First-principles data

A neutral Ga-on-In antisite in trigonal Al5Ga2InN8 (P3m1) (64-atom supercell, referenced to the pure elements) was studied in PBEsol, where its E_f equals -1.86 eV. A neutral Se-on-Te antisite in trigonal SSe4TeZr3 (P3m1) (36-atom supercell, referenced to the pure elements) was studied in MS0 (remark: doubtful: it includes the strain energy of another functional's geometry), where its E_f equals -0.76 eV. Within PET-OMAD-S (machine-learned potential), a neutral P-on-Se antisite (site 6 of 6) in YTlP2Se6 (P21) (40-atom cell, from the pure elements) is found to have an E_f of 1.47 eV. Within HSE06, a neutral Ti monovacancy (site 2 of 3) in monoclinic O13Rb2Ti6 (C2/m) (42-atom supercell, referenced to the pure elements) (remark: doubtful: it includes the strain energy of another functional's geometry) is found to have an E_f of 15.96 eV. Within r²SCAN+rVV10, a neutral Ni-on-Co antisite (next to 4 Ni and 8 Pt) in tetragonal Co3NiPt4 (I4/mmm) (32-atom supercell, referenced to the pure elements) is found to have an E_f of 0.04 eV. Within PBEsol, a neutral Mo-on-Nb antisite (site 2 of 2) in hexagonal MoN4Nb3 (P-6m2) (32-atom supercell, referenced to the pure elements) is found to have an E_f of 1.89 eV. Within BLYP, neutral interstitial O in tetragonal AgBi2Pd9 (P4/mmm) (24-atom supercell, referenced to the pure elements) (remark: doubtful: it includes the strain energy of another functional's geometry) is found to have an E_f of 1.59 eV. Within PBEsol, neutral interstitial H in tetragonal Ge3Si6Sn (I-4m2) (30-atom supercell, referenced to the pure elements) is found to have an E_f of 1.34 eV.